Computed values

Q: What does DD-r2SCANH give for a neutral vacancy on the manganese sublattice (V_Mn) in Mg2MnSe3 (space group Cm, No. 8) (30-atom cell) (remark: not the ground state)?
A: The calculated largest gap near EF is 2.489 eV, the net μ_spin per cell is 18 μ_B and the maximum spin magnetic moment on a single atom is 4.495 μ_B.